{"compound": "CdF2(s)", "space_group": "Fm-3m", "system": "etch reaction CdF2(s) + 2 C2H6(g) → Cd(C2H5)2(g) + 2 HF(g)", "method": "HSE06-D3(BJ)//r2SCAN+rVV10", "remark": "only r2SCAN+rVV10 has a lab check's verdict", "overall reaction energy per atom removed [eV]": 4.42}
{"compound": "uncovered (110) face of tungsten", "system": "band of the Mo-C stretch of C bonded to Mo and O (mixed with the skeletal bend at C bonded to Mo and O; 2 modes per cell) at the reacting site after the step Mo(CO)6 → Mo(CO)5* + CO*, in-plane cell area of 1.1 nm²", "method": "rev-vdW-DF2", "remark": "not checked against measurements; the product may have lower forms", "infrared intensity (per cell, field normal to the surface) [km/mol]": 1.6}
{"compound": "cubic Sc2O3", "space_group": "Ia-3", "system": "vacancy-Ca pair (V_Sc–Ca_Sc), at the global minimum of its migration energy profile", "method": "HSE06", "remark": "the pair may not be bound; a rival form or path lies close; not checked against measurements", "lowest principal value of the elastic dipole (positive if it expands the crystal) (charge -4, Fermi level at the valence band top) [eV]": 19.0, "middle principal value of the elastic dipole (positive if it expands the crystal) (charge -4, Fermi level at the valence band top) [eV]": 21.8, "highest principal value of the elastic dipole (positive if it expands the crystal) (charge -4, Fermi level at the valence band top) [eV]": 30.0}
{"compound": "Sr/W co-substituted Hf0.5Zr0.5O2 (monoclinic, P21/c) with cation fractions of 6.25% and 6.25%, respectively", "system": "stress-free, Hf14Zr14Sr2W2O64 SQS supercell, one configuration", "method": "r2SCAN+rVV10", "monoclinic angle [degrees]": 98.9, "volume per cation site [Å³]": 35.06}
{"compound": "F-terminated Si0.5Ge0.5(100)-(2×1) surface with one F per dimer atom", "system": "etch step (*GeF)(*Si)2SiF + F(g) → (*GeF)(*Si)SiF2 + *Si• (F• breaking the Si-Si back bond), initial-state d(Si–F) = 1.59 Å, d(Si–Si) = 2.35, 2.36 Å, d(Si–Ge) = 2.47 Å, 1.22 nm² surface cell", "method": "RPBE//r2SCAN+rVV10", "remark": "not checked against measurements; its electronic state is in doubt; one random arrangement of the alloy", "reaction energy (from the separated reactants to the product) [eV]": -3.23, "reaction energy (from the separated reactants to the product, at the best site found) [eV]": -3.41}
{"compound": "one F atom on free-standing monolayer h-BN with a 21.8° tilt grain boundary of pentagons and heptagons containing B–B bonds", "system": "side-asymmetric relaxed defect, upper side defined by convention", "method": "transition-state theory on RPBE-D3(0) on r2SCAN+rVV10 geometries", "remark": "not checked against measurements; bonds of the sheet break open; rough, by a factor of ten or more; no tunnelling", "log10 of the rate of crossing the barrier through the sheet in s⁻¹ (from where it lands from above, 25 °C)": -46.9, "log10 of the rate of crossing the barrier through the sheet in s⁻¹ (from where it lands from above, 400 °C)": -13.9}
{"compound": "O vacancy near the interface in HfO2/SiO2/Si(110)", "system": "0.5 Å into the amorphous SiO2 from interface 1, the upper (110) face of Si against SiO2, total charge +1, reaction: among the atoms of Si-H-Si, a step that breaks Si-H and forms Si-Si and O-H", "method": "HSE06 + transition-state theory with a kT/h prefactor", "remark": "one path at one site in one model; a more direct path may be much lower; more than one step, with one saddle converged; the products have a lower arrangement; not checked against measurements", "log10 of the zero-point-corrected reverse rate per second (at 125 °C)": -1.7, "log10 of the zero-point-corrected reverse rate per second (at 400 °C)": 4.5}
{"compound": "Si3N4(0001) (β phase, NH2: 6.0 nm⁻², NH: 6.0 nm⁻²)", "system": "Si atom (in a molecule with no bond to the surface; bonded to 2 H and 2 N) of intact adsorbed SiH2(NHtBu)2, adsorbate coverage of 0.67 per nm²", "method": "HSE06 ΔSCF on r2SCAN+rVV10 geometries", "remark": "not checked against measurements", "core-level Si 2p3/2 binding-energy shift (relative to Si bonded to 2 H and 2 N in gaseous SiH2(NHtBu)2) [eV]": -1.12}
{"compound": "otherwise hydrogen-terminated Si(110) surface", "system": "gain peak (mostly the Si-H stretch of SiH bonded to three Si; the lower in wavenumber of 2 such) in the infrared difference spectrum (after less before, reacting groups only, field normal to the surface, 20 cm-1 line width) of the step Ga(CH3)3(g) → Ga(CH3)2* + CH3* (at two bonded surface atoms (bare Si and bare Si)), in-plane cell area of 1.3 nm²", "method": "r2SCAN+rVV10", "remark": "the product may have lower forms", "harmonic wavenumber [cm-1]": 2116}
{"compound": "amorphous In-Ga-Zn oxide (In:Ga:Zn = 1:3:6)", "system": "Ga atom (bonded to 4 O; 3.08 Å from the defect) at interstitial H (charge -1; as a hydroxyl; nearest metals Zn at 2.4 Å, Zn at 2.4 Å, Ga at 2.6 Å, In at 2.7 Å and Ga at 3.0 Å)", "method": "HSE06 on r2SCAN geometries", "remark": "such values missed their lab check; a learned potential made the glass; metals trap two of the electrons, and in HSE06 such forms are almost never as stable as charge +1; includes a lasting rearrangement of the glass; the sign means little, as η is near 1", "quadrupole coupling C_Q of ⁷¹Ga [MHz]": 17.0}
{"compound": "wurtzite AlN", "space_group": "P6_3mc", "system": "vacancy-Sc pair (V_Al–Sc_Al), charge -2, spin 1/2, about C1 symmetry, nucleus: N with 4 Al at 1.89 to 1.90 Å, 2.89 Å from the atom with the most spin", "method": "r2SCAN on HSE06 geometries", "remark": "in a test radical the isotropic part was over 25% off the all-electron value", "isotropic ¹⁴N hyperfine coupling a [MHz]": 4.89, "axial ¹⁴N hyperfine coupling b (A∥ = a + 2b) [MHz]": 2.17}
{"compound": "zinc-blende InP", "space_group": "F-43m", "system": "Cd on In's site next to interstitial H, charge 0, atom: Cd with 1 H at 2.14 Å and 3 P at 2.48 Å, part of the defect", "method": "r2SCAN", "Bader charge of Cd (ground state) [e]": 0.57}
{"compound": "gaseous TeCl4", "system": "name: tellurium tetrachloride", "method": "binary-encounter-Bethe (BEB) theory on Hartree-Fock orbitals with an ωB97M-V threshold", "remark": "this method missed its lab check", "peak total electron-impact ionization cross section [Å²]": 16.1}
{"compound": "reaction Hf(N(CH3)2)3Cp(g) + 1/3 Si3H8(g) → HfSi(s) + 4 C2H4(g) + 3 HCN(g) + 10/3 H2(g)", "method": "RPBE//rev-vdW-DF2", "remark": "this method missed its lab check, putting depositions too far uphill", "electronic reaction energy [eV]": 6.27, "reaction free energy with each gas at 1 bar (200 °C) [eV]": -0.86, "reaction free energy with each gas at 1 bar (300 °C) [eV]": -2.15, "reaction free energy with each gas at 1 bar (400 °C) [eV]": -3.43}
{"compound": "α-AlF3(11-20)", "system": "reaction AlBr2* + F* → Al vacancy + AlFBr2(g) at a top Al atom (originally bonded to 5 F), 1.39 nm² cell", "method": "HSE06-D3(BJ)//r2SCAN+rVV10", "remark": "not checked against measurements; a state may be metastable", "desorption energy of the etch product [eV]": 3.35}
{"compound": "SiH3CH3 on Mo3Si(110) with Si termination and an Br precoverage of 7.4 per nm²", "system": "in-plane cell area 1.35 nm²", "method": "RPBE//rev-vdW-DF2", "remark": "a rough estimate, and no saddle", "energy to press the molecule through the layer, relative to the gas [eV]": 1.62}
{"compound": "tetragonal GeO2", "system": "Ga-Ga pair (Ga_Ge–Ga_Ge), charge-state-specific ground-state geometry", "method": "HSE06", "remark": "the supercell may bias an open shell's anisotropy; not checked against measurements", "slope of the formation energy with tensile biaxial strain in the (001) plane (charge 0) [meV/%]": -121, "slope of the formation energy with tensile strain under uniaxial stress along [100] (charge 0) [meV/%]": -33}
{"compound": "Pt2Si", "space_group": "I4/mmm", "system": "freestanding nanowire (growth direction [110], diameter 0.92 nm), 24 atoms per unit cell, composition Pt16Si8", "method": "PBEsol on rescaled r2SCAN geometries", "remark": "this method missed its lab check on elements' work functions", "work function [eV]": 5.04}
{"compound": "an O vacancy with added NH near the interface of orthorhombic HfO2(100) on amorphous SiO2", "system": "0.3 Å into the orthorhombic HfO2 from interface 1", "method": "HSE06", "remark": "one site in one model; not checked against measurements", "binding energy (positive if bound) relative to a free NH radical (charge 0 before and after) [eV]": 6.24, "binding energy (positive if bound) relative to a free NH radical (Fermi level at mid-gap of orthorhombic HfO2) [eV]": 4.73, "binding energy (positive if bound) relative to a free NH radical (Fermi level at the CBM of orthorhombic HfO2) [eV]": 4.35}
{"compound": "F on O's site in amorphous Ga-Zn oxide (Ga:Zn = 5:1)", "system": "charge +1, as a fluoride ion, with F bonded to Ga at 1.87 Å, Ga at 1.90 Å", "method": "r2SCAN", "remark": "a learned potential made the glass", "highest harmonic wavenumber of the defect's atoms, with the host held [cm-1]": 502, "Bader charge of that F [e]": -0.78}
{"compound": "(111) superlattice composed of the perovskites CaTiO3 and CaZrO3", "system": "alternating 3 and 1 cation layers, stress-free, space group P21/c", "method": "r2SCAN+rVV10", "remark": "not checked against measurements", "mean bond length of Ca [Å]": 2.453, "shortest bond of Ca [Å]": 2.310, "effective coordination number of Ca": 7.2, "largest displacement of Ca from its ideal site [Å]": 0.29, "mean bond length of Ti [Å]": 1.962, "shortest bond of Ti [Å]": 1.933}
{"compound": "interstitial Rh atom in organosilicate glass (SiCOH) with one methyl per three Si atoms", "system": "q = +1, mean over supercells", "method": "r2SCAN+rVV10 on r2SCAN geometries", "remark": "not checked against measurements; the glass is a bond-switching model", "barrier to migrate 10 Å from its lowest site [eV]": 0.80}
{"compound": "hydroxylated β-Ga2O3(010), with 5.8 terminal OH and 5.8 bridging OH per nm²", "system": "reaction O-H* + ZnCl2 → O-ZnCl* + HCl (first ligand exchange), 1.37 nm² cell", "method": "HSE06-D3(BJ)//r2SCAN+rVV10", "remark": "r2SCAN+rVV10 missed its lab check on barriers; a higher saddle may lie on the way; a lower path may exist; the saddle covers only a later part of the step; the saddle covers only part of the step", "reverse barrier (from the adsorbed products) [eV]": 0.68}
{"compound": "reaction Al(N(CH3)2)2(CH3O)* → Al(N(CH3)2)(CH3O)* + N(CH3)2* on Al-terminated D023-ZrAl3(110)", "method": "r2SCAN+rVV10//rev-vdW-DF2", "remark": "the same calculation in rev-vdW-DF2 missed its lab check", "activation barrier from the adsorbed reactant [eV]": 0.91, "energy of the transition state relative to the gas-phase reactant [eV]": -2.75}